ordered Al0.5In0.5O (space group I4mm) (+2% strain along the [110] axis, no transverse cell relaxation) was studied in DFT-LDA, where its average high-frequency dielectric constant equals 4.846 and its mean long-wavelength refractive index equals 2.201.